Within PBEsol, a cubic NaPbIrH6(110) slab (space group F-43m, #216) (slab thickness = 10.4 Å) is found to have an ionization energy of 4.77 eV.
Within r2SCAN, an orthorhombic KTlCdSnTe4(010) slab (space group I222, #23) (slab thickness = 12.6 Å) is found to have an ionization energy of 5.74 eV.
Within MS0, a tetragonal ZnAs2(001) slab (space group P43212, #96) (slab thickness = 9.7 Å) is found to have an ionization energy of 4.87 eV.
Within HSE06, the (110) surface of β-TaNO (space group P21/c) (3.5 Å film) is found to have an ionization energy of 6.37 eV.
Within TM, a scheelite-type LuVO4(101) slab (slab thickness = 13.5 Å) is found to have an ionization energy of 6.09 eV.
a monoclinic LaCoC(010) slab (space group P21/c, #14) (slab thickness = 6.2 Å) was studied in HSE12s+SOC, where its ionization energy equals 2.48 eV.
an orthorhombic NaCuF3(100) slab (space group Pnma, #62) (slab thickness = 5.6 Å) was studied in r2SCAN, where its ionization energy equals 6.83 eV.
Within PBEsol, a monoclinic RuSeTe(100) slab (space group P21/c, #14) (slab thickness = 12.3 Å) (remark: doubtful: this method may have relaxed the cell to another structure than the given one) is found to have an ionization energy of 4.71 eV.
a rhombohedral LuCuO2(11-20) slab (space group R-3m, #166) (slab thickness = 6.8 Å) was studied in MS1, where its ionization energy equals 4.24 eV.
a tetragonal AgZnVO4(100) slab (space group I-4, #82) (slab thickness = 7.6 Å) was studied in PBEsol, where its ionization energy equals 6.86 eV.
Te_Se⁰ (site 2 of 5) in a sheet of In5GaTeSe5 (36-site supercell) was studied in HSE12, where its ionization energy equals 6.37 eV.
Within PBEsol, a rhombohedral FrICl2(10-10) slab (space group R-3m, #166) (slab thickness = 10.9 Å) is found to have an ionization energy of 5.80 eV.